Within DFT-PBEsol, WRuO4 (tungsten ruthenium oxide) (Cmmm) (-2.25% equibiaxial strain in (100)) is found to have a volume of 10.3 Å³ per atom.
intermetallic Ag2CuNi (P4/mmm) (external pressure of 16 GPa) was studied in AM05, where its volume equals 12.7 Å³ per atom.